CH<sub>3</sub>CH<sub>2</sub>OH* → CH<sub>3</sub>CH<sub>2</sub>O* + H* on EtCp-precovered Ru(0001) (1.9 EtCp/nm²), 1.59 nm² cell | harmonic transition-state theory on rev-vdW-DF2 (remark: this method missed its lab check on clean surfaces' barriers) | log10 of the forward rate constant in s⁻¹ (200 °C) 8.9 | log10 of the forward rate constant in s⁻¹ (300 °C) 9.6 | log10 of the forward rate constant in s⁻¹ (400 °C) 10.2 | log10 of the backward rate constant in s⁻¹ (300 °C, per site at unit coverages) 2.1
cyclo[CCCCCH(O)CH](ads) → CCHCH(O)CCC(ads) on Mo(110) | harmonic transition-state theory on RPBE//rev-vdW-DF2 | log10 of the forward rate constant in s⁻¹ (200 °C) 8.7 | log10 of the forward rate constant in s⁻¹ (300 °C) 9.5 | log10 of the forward rate constant in s⁻¹ (400 °C) 10.1 | log10 of the backward rate constant in s⁻¹ (300 °C) 1.4